Calculated properties

Compound  Space group  System  Theory  E_f [eV]
MgCdTe2  P3m1  neutral Mg vacancy, 36-atom cell, from the pure elements  PET-OMat-S (machine-learned potential)  3.13